formula, symmetry, theory, theoretical density [g/cc], expt.
LaCuP2, P4/nmm, DFT (r2SCAN), 5.78, -
Ce3Si2S8Br, No. 15, DFT (r2SCAN), 4.01, "density = 4.087 g/cm³ (monoclinic, single crystal, X-ray density)"
Ti3Ni2Cu, No. 65, DFT (r2SCAN), 6.54, -
Pb3SnTe4, No. 31, r²SCAN+rVV10, 6.55, -